formula & space group & case & functional & result \\
\hline
TaTiMoPt & I4/mmm & - & PBEsol+DMFT & largest lasting moment of a d shell in the paramagnet 0.086 μB; largest instantaneous moment of a d shell 1.692 μB; mass enhancement of the quasiparticles 1.069 \\
Hf5Mn4Ga & P4/mmm & (110) surface, 8.9 Å film & hybrid DFT (HSE06) & theoretical band gap 0.0 eV \\
ScTlGeBr6 & P312 & (11-20) surface, 14.0 Å film & hybrid DFT (HSE06) & ionization potential 7.0 eV \\
Ba3Sc2ZrO9 & P-3m1 & - & hybrid DFT (HSE06) & density of states within about 0.4 eV of the Fermi level 0.586 states/eV per atom; shear modulus (Hill average) 70.16 GPa; Young's modulus (Hill average) 179.8 GPa; elastic constant C11 224.5 GPa; elastic constant C12 88.47 GPa; elastic constant C13 96.25 GPa \\